Relaxed structures from a DFT study of the aqueous cleavage of the Si-O bond of Si(OH)3-OSi(OH)3 (a cluster model of SiO2) by H3PO4; 2 further explicit waters

They can include metastable forms and fragments. Learned potentials proposed many of the starting structures.

The reactants' complex (13 H, 13 O, 1 P and 2 Si atoms, singlet), relaxed in B3LYP-D4 in a continuum of water:
29
pbc="F F F"
O 1.271 3.539 -0.717
Si 0.605 2.12 -0.269
O 0.063 1.267 -1.57
O -0.648 2.543 0.669
O 1.688 1.195 0.522
Si 2.059 -0.27 1.147
O 2.913 -0.112 2.523
O 2.916 -1.118 0.049
O 0.687 -1.041 1.601
O -0.862 -1.858 -0.465
P -2.228 -1.278 -0.632
O -2.231 -0.002 -1.546
O -2.958 -0.956 0.709
O -3.288 -2.249 -1.281
O -1.485 0.483 2.283
O 1.201 -1.092 -2.088
H 1.955 3.546 -1.403
H 0.599 0.49 -1.892
H -1.018 1.866 1.285
H 3.714 0.433 2.528
H 2.484 -1.2 -0.835
H 0.126 -1.422 0.875
H 0.426 -1.541 -1.672
H -1.375 0.533 -1.556
H -2.432 -0.386 1.368
H -1.756 0.622 3.204
H -0.663 -0.064 2.303
H -3.061 -2.581 -2.167
H 1.299 -1.467 -2.976

The products' complex (13 H, 13 O, 1 P and 2 Si atoms, singlet), relaxed in B3LYP-D4 in a continuum of water:
29
pbc="F F F"
O 0.086 -4.581 0.836
Si 0.045 -2.969 0.575
O -0.266 -2.174 1.946
O -1.071 -2.715 -0.605
O 1.476 -2.417 -0.022
Si 1.542 1.074 -0.361
O 2.113 2.595 -0.185
O 2.68 0.024 0.117
O 1.056 0.939 -1.898
O -1.8 -0.001 1.814
P -1.274 1.107 0.978
O -2.02 1.325 -0.385
O -1.361 2.477 1.713
O 0.235 0.838 0.629
O 0.008 4.355 0.603
O -1.26 -0.459 -2.133
H 0.576 -4.934 1.593
H -0.834 -1.355 1.928
H -1.966 -3.071 -0.486
H 2.819 2.768 0.458
H 2.378 -0.916 0.154
H 0.254 0.396 -2.102
H -1.846 0.624 -1.094
H 1.861 -2.872 -0.788
H -0.866 3.258 1.269
H -0.425 4.739 -0.176
H 0.796 3.885 0.255
H -1.731 -0.612 -2.966
H -1.205 -1.329 -1.666

An intermediate (13 H, 13 O, 1 P and 2 Si atoms, singlet), relaxed in B3LYP-D4 in a continuum of water:
29
pbc="F F F"
O 1.621 -0.844 1.838
Si 1.578 -1.703 0.462
O 2.247 -3.136 0.885
O 2.491 -1.018 -0.746
O 0.1 -1.896 -0.157
Si -1.3 -1.059 -0.526
O -2.069 -0.325 0.787
O -2.3 -2.462 -0.555
O -1.724 -0.684 -2.111
O 0.649 2.815 -1.014
P 0.258 1.486 -1.595
O 1.469 0.804 -2.344
O -0.285 0.512 -0.557
O -0.83 1.711 -2.72
O -0.37 0.975 2.375
O 0.198 3.24 1.385
H 0.942 -0.152 2.028
H 2.461 -3.77 0.185
H 3.442 -0.901 -0.594
H -2.763 -0.875 1.179
H -2.091 -3.12 0.121
H -2.312 -1.332 -2.526
H -1.352 0.865 -2.802
H 1.935 0.114 -1.783
H -1.094 0.529 1.848
H -0.656 0.979 3.301
H -0.064 2.33 1.816
H 0.378 3.076 0.346
H -0.563 3.841 1.472

An intermediate (13 H, 13 O, 1 P and 2 Si atoms, singlet), relaxed in B3LYP-D4 in a continuum of water:
29
pbc="F F F"
O 1.755 -0.585 1.59
Si 1.596 -1.616 0.35
O 2.385 -3.017 0.654
O 2.422 -0.959 -0.93
O 0.049 -1.945 -0.016
Si -1.362 -1.168 -0.437
O -2.135 -0.339 0.802
O -1.727 -0.847 -2.048
O -2.353 -2.561 -0.423
O -0.225 2.937 -1.117
P 0.142 1.495 -1.523
O 1.7 1.458 -1.664
O -0.309 0.443 -0.545
O -0.518 1.249 -2.92
O -0.328 0.971 2.369
O 0.167 3.423 1.314
H 1.001 -0.007 1.877
H 2.003 -3.641 1.29
H 2.615 -1.529 -1.691
H -2.85 -0.846 1.214
H -2.287 -1.512 -2.476
H -2.172 -3.188 0.29
H -1.091 0.418 -2.846
H 2.084 0.55 -1.452
H -1.073 0.544 1.873
H -0.554 0.9 3.309
H 0.001 2.552 1.765
H 1.095 3.64 1.497
H -0.031 3.181 -0.11

An intermediate (13 H, 13 O, 1 P and 2 Si atoms, singlet), relaxed in B3LYP-D4 in a continuum of water:
29
pbc="F F F"
O -4.053 0.029 1.351
Si -2.511 0.545 1.342
O -1.782 0.01 2.698
O -2.65 2.162 1.2
O -1.743 -0.105 0.004
Si 0.137 0.185 -0.449
O 0.077 1.227 0.835
O -0.427 0.626 -1.939
O 0.413 -1.431 -0.159
O 3.803 2.006 -1.217
P 3.071 1.064 -0.17
O 4.078 -0.111 0.073
O 2.728 1.873 1.03
O 1.825 0.457 -0.863
O -3.125 -1.27 -1.798
O 2.897 -2.354 0.454
H -4.254 -0.885 1.601
H -0.832 0.195 2.771
H -1.82 2.635 1.027
H -2.318 -0.558 -0.718
H 0.269 0.85 -2.574
H -0.343 -1.949 0.153
H 4.156 1.559 -2.007
H 3.647 -1.032 0.232
H 0.939 1.62 1.104
H -3.317 -0.669 -2.536
H -3.995 -1.548 -1.467
H 3.163 -3.021 -0.199
H 1.966 -2.11 0.219
